Hf3Cu4Sn4 (space group C2/m, #12) by r2SCAN meta-GGA → calculated bandgap energy 0.00 eV
Tl2Cu2GeS4 (space group Ibam, #72) by HSE06+D3 → calculated bandgap energy 1.38 eV